First-principles data

Cleavage along a (0001) plane doped with Ag at Ru sites in Ru in P63/mmc, no. 194 (3.95 Ag per nm² or 1 per 4 primitive cells of the plane, neutral cell, cut between atomic planes 2.13 Å apart) was studied in RPBE on rescaled r2SCAN geometries (remark: not checked against measurements), where its change in work of separation per Ag solute atom vs. the undoped crystal, without surface relaxation equals -1.48 eV, its maximum traction under rigid separation (estimated at the r2SCAN peak-traction opening) equals 29.2 GPa and its peak traction change Δσ_max/σ_max,0 relative to the pure crystal (estimated at the r²SCAN peak opening) equals -16.3 %.